Task: estimate the r²SCAN result for Be1 Li4 O8 Pr2 Si1 (P-42m, #111).
Answer: bulk modulus 139 GPa

Q: What does r2SCAN+rVV10 give for AgMgCdAlS4 (I-4)?
A: The bulk modulus is 68 GPa.

Q: What does r²SCAN give for Al1 Mo1 O4 Zn1 (P-4m2, #115)?
A: The bulk modulus is 219 GPa.

Task: estimate the r²SCAN result for Rh5Al3 (Cmmm).
Answer: bulk modulus 222 GPa

Task: estimate the r2SCAN+U+rVV10 result for Cu1 Na1 O2 (C2/m, #12).
Answer: bulk modulus 84 GPa

Task: estimate the r²SCAN result for HfTi3O8 (C222).
Answer: bulk modulus 197 GPa

Task: estimate the r2SCAN+U result for K2FeGeSi2O9 (P-1).
Answer: bulk modulus 84 GPa

Q: What does r²SCAN give for Rh1 S4 V3 (C2/m, #12)?
A: The bulk modulus is 109 GPa.

Task: estimate the r²SCAN result for Bi3 O6 Sc1 (R-3, #148).
Answer: bulk modulus 74 GPa

Q: What does r2SCAN+U give for Mo9 O26 (P2/c, #13)?
A: The bulk modulus is 99 GPa.

Q: What does r²SCAN give for Cu8 Ni10 O1 (P-3m1, #164)?
A: The bulk modulus is 175 GPa.

Q: What does r²SCAN give for Dy2Ge2O7 pyrochlore?
A: The bulk modulus is 221 GPa.

Task: estimate the r2SCAN+rVV10 result for Li1 S6 Ti3 (P-3m1, #164).
Answer: bulk modulus 50 GPa

Q: What does r²SCAN give for Mn3 N3 O1 V1 (R3m, #160)?
A: The bulk modulus is 137 GPa.

Q: What does r²SCAN give for As1 K3 Se3 W1 (Pnma, #62)?
A: The bulk modulus is 16 GPa.

Q: What does r2SCAN+rVV10 give for Ca1 Si6 Te18 Y5 (P1, #1)?
A: The bulk modulus is 25 GPa.

Task: estimate the r²SCAN result for La2 Si2 Y1 (P4/mbm, #127).
Answer: bulk modulus 67 GPa

Q: What does r2SCAN+rVV10 give for Ba1 Hf4 S12 Y2 (C2/m, #12)?
A: The bulk modulus is 39 GPa.

Q: What does r²SCAN give for TlZnScSe3 (R3m)?
A: The bulk modulus is 52 GPa.

Q: What does r²SCAN give for B2 Ba1 S1 (P4/mmm, #123)?
A: The bulk modulus is 67 GPa.

Q: What does r²SCAN give for double perovskite Sr2CaMoO6?
A: The bulk modulus is 126 GPa.

Task: estimate the r²SCAN result for Mo1 O12 Re1 Sr2 Tc1 Tl1 (C2/c, #15).
Answer: bulk modulus 50 GPa

Task: estimate the r2SCAN+rVV10 result for C3 In1 K5 N6 (P1, #1).
Answer: bulk modulus 33 GPa

Q: What does r²SCAN give for Cr1 Si4 Tc8 W3 (Pm-3m, #221)?
A: The bulk modulus is 288 GPa.